Calculated properties

| compound | symmetry | case | method | remark | result | experimental value |
|---|---|---|---|---|---|---|
| Ge4Si3C | Pm, no. 6 | -1.2% biaxial strain in the (100) plane | hybrid DFT (HSE06) | - | volume 18.3 Å³/atom | - |
| Zr3N2 | R-3m | at 4.5 GPa | HISS | - | computed energy gap 0.00 eV | - |
| InGa2P2As | I-4m2, no. 119 | at 6 GPa | vdW-DF3-opt2 | - | volume 21.5 Å³/atom | - |
| AlGe | Cm, no. 8 | - | HISS | - | computed energy gap 0.00 eV | - |
| TiNiCo5 | P4/mmm, no. 123 | on the lattice of TiNiPt5 | optB86b-vdW+SOC | doubtful | near-Fermi-level density of states (DOS, window half-width ≈ 0.2 eV) 1.688 states/eV per atom; largest local magnetic moment (spin contribution) 1.658 μ_B; largest magnitude of the atomic orbital moment μL 0.123 μ_B | - |
| Ba2AgCuAs2 | P-6m2 | - | SevenNet-0 (machine-learned potential) | - | softest optical mode frequency at q = 0 (negative if unstable) 53.90 cm-1 | - |
| Mg2Cd2HgTe5 | R3m, no. 160 | -1.2% biaxial strain in the (0001) plane | DFT (r2SCAN) | - | computed energy gap 0.95 eV | - |
| Cd3HgTe4 | R3m | +2.25% uniaxial strain along [1-100] | hybrid DFT (HSE06) | - | computed energy gap 0.82 eV | Cd0.75Hg0.25Te (alloy, F-43m): optical gap 1.15 eV (film, electrodeposited as x = 0.72, annealed at 300 C with Hg loss, optical absorption) |
| TiW2CN2 | Cm | - | DFT (PBEsol) | doubtful | room-temperature resistivity 23.2 μΩ-cm | - |
| CrWPt10 | I4/mmm, no. 139 | - | DFT (PBEsol) | - | computed energy gap 0.00 eV | - |
| LaNiAl | C2/m, no. 12 | - | AM05 | - | near-Fermi-level density of states (DOS, window half-width ≈ 0.2 eV) 0.517 states/eV per atom | - |
| Ru3Al5 | Amm2, no. 38 | - | hybrid DFT (HSE06) | - | formation energy from the elements -0.51 eV atom⁻¹ | - |
| TiS2Br2 | C2/m | - | rVV10 | - | orientationally averaged effective hole mass (harmonic average) 2.416 m_0; Hill-averaged shear modulus GH 13.10 GPa; polycrystalline Young's modulus (Hill) 33.59 GPa; highest phonon frequency at q = 0 for the cell used in the calculation 549.3 cm-1; νH 0.282 | - |
| Zr3Pd | Pm-3n, no. 223 | - | DFT (PBEsol) | without LO-TO splitting | ω_max(Γ) 239 cm-1 | - |
| RbPtO6I | P312, no. 149 | +1.6% biaxial strain in the (11-20) plane, other dimensions held | SCAN | - | computed energy gap 2.45 eV | - |
| Sn3Ge8C | P3m1, no. 156 | - | HISS | - | volume 23.5 Å³/atom | - |
| Au3Cu | Pmm2, no. 25 | - | hybrid DFT (HSE06) | doubtful: it includes the strain energy of another functional's geometry | formation energy from the elements -0.01 eV atom⁻¹ | Au3Cu (phase not stated): formation enthalpy -16.1 kJ/mol, or -0.0417 eV/atom (298 K) |
| SrPdF6 | R-3, no. 148 | - | evGW0@PBEsol | - | computed energy gap 6.48 eV | - |
| In6P3BiSb2 | P3m1, no. 156 | - | DFT (PBEsol) | without LO-TO splitting | ω_max(Γ) 303 cm-1 | - |
| Zr3GeSn2 | P3m1, no. 156 | - | DFT (r2SCAN) | without LO-TO splitting | ω_max(Γ) 227 cm-1 | - |
| LaNiSiN | P4/nmm, no. 129 | - | DFT (PBEsol) | without LO-TO splitting | ω_max(Γ) 745 cm-1 | - |
| SrCaAg2Ni2Si4 | C222, no. 21 | - | DFT (r2SCAN) | without LO-TO splitting | ω_max(Γ) 359 cm-1 | - |
| ScZrCu6 | P4/mmm, no. 123 | - | r²SCAN+SOC | - | near-Fermi-level density of states (DOS, window half-width ≈ 0.2 eV) 0.798 states/eV per atom | - |
| LaInGe2 | P-3m1, no. 164 | - | hybrid DFT (HSE06) | - | incompressibility 63 GPa | - |